[LDA on r²SCAN+rVV10 geometries] isolated slab with 8 metal-atom layers built from bulk P42/nmc HfO2 in the (100) orientation, orientation given for a 3.6 × 3.6 × 5.2 Å bulk cell, each surface carrying 3 adsorbed NH3 per 37 Å² (remark: not checked against measurements): surface energy (mean of both faces, relative to the crystal and free NH3 at 0 K) = 0.0 J/m², energy relative to the bulk monoclinic (P21/c) phase and free NH3 at 0 K = 117.8 meV per cation, energy of the crystal that it was cut from relative to the bulk monoclinic (P21/c) phase = 114.6 meV per cation
[LDA on r²SCAN+rVV10 geometries] unsupported 6-cation-layer Hf0.5Zr0.5O2 (100) slab cleaved from the antipolar Pbca phase, indices in the a, b, c = 10.0, 5.2, 5.1 Å setting, Hf/Zr alternating plane by plane, adsorbate-free (remark: not checked against measurements): surface energy (mean of both faces) = 2.1 J/m², energy relative to the bulk monoclinic (P21/c) phase = 592.8 meV per cation, energy of the crystal that it was cut from relative to the bulk monoclinic (P21/c) phase = 26.8 meV per cation, magnitude of the difference between its faces' vacuum levels = 0.00 eV
[r²SCAN on r²SCAN+rVV10 geometries] a free-standing (111) film of 5 cation layers cut from monoclinic (P21/c) ZrO2, with 4 × (O replaced by 2 F) on each face per 49 Å² cell (remark: not checked against measurements): surface energy (mean of both faces, relative to the crystal and free HF and H2O at 0 K) = -1.0 J/m², energy relative to the bulk monoclinic (P21/c) phase and free HF and H2O at 0 K = -298.6 meV per cation, energy change from the bare film (per O replaced by 2 F, taking up HF and giving off H2O, negative if favorable) = -1.780 eV, magnitude of the difference between its faces' vacuum levels = 0.00 eV
[r²SCAN+rVV10//rev-vdW-DF2] AlIr(110) surface (space group Pm-3m) (remark: not checked against measurements): surface energy = 2.3 J/m²
[r²SCAN on r²SCAN+rVV10 geometries] a free-standing (100) film of 6 cation layers cut from brookite (Pbca) TiO2, indexed on a 9.2 × 5.4 × 5.1 Å cell, with 4 H2O taken up on each face per 28 Å² cell (remark: the same calculation in r2SCAN+rVV10 missed its lab check): surface energy (mean of both faces, relative to the crystal and free H2O at 0 K) = -0.9 J/m², energy change from the bare film (per H2O taken up, negative if favorable) = -0.913 eV